Computed values

CCuNSe (R3m) by HSE06 -> theoretical band gap 3.08 eV
Ga₂GeMgO₆ (C2/c), (100) surface, film thickness 8.3 Å by HSEsol -> theoretical band gap 4.29 eV
AlAs₂Ga₄P₃ (R3m), (112̄0) surface, film thickness 3.9 Å by HISS+SOC -> theoretical band gap 2.78 eV
Ga₄GeSb₂Te (I4̄2m), (100) surface, film thickness 9.0 Å by PBEsol -> theoretical band gap 0.00 eV
C₂SiSn₃ (P1) by HSE06 -> theoretical band gap 0.00 eV
CaINSr (R3̄m), (112̄0) surface, film thickness 5.8 Å by HISS -> theoretical band gap 1.48 eV
BaMg₆Zn₄ (P6̄m2) by HSE06 -> theoretical band gap 0.00 eV
Ni₅Si, (010) thin film, approximately 11 Å thick, with Co on the outermost Ni sites by PBEsol -> theoretical band gap 0.00 eV